otherwise unpassivated Si(001)-(2×1) with Ge in the topmost layer, reaction SiCl2* → SiCl* + Cl* (decomposition of an adsorbed fragment; the group's Cl moves to a surface Ge atom that is bonded to its site) bridging neighbouring atoms of two dimers in one row (Ge and Ge), in-plane supercell area 2.36 nm²
functional: transition-state theory on r2SCAN+rVV10
remark: this method missed its lab check on barriers; the reference surface relaxed to a lower form
log10(k/s⁻¹) at 400 °C: 7.3
log10(k/s⁻¹) at 600 °C: 8.5
log10(k/s⁻¹) at 800 °C: 9.3
log10(k/s⁻¹) at 1000 °C: 9.9